Calculated properties

Compound; Symmetry; Method; Remark; Net moment [μB per atom]
CuAlCr4S8; F-43m; PBE; -; 0.86
MnFe2Pt; P-6m2; PBE; doubtful; 0.66
Co1 Mg1 O4 V1; Pnma; PBE+U; -; 0.00
Cr2 Ge1 Si1 Te6; R3; PBEsol0; -; 0.60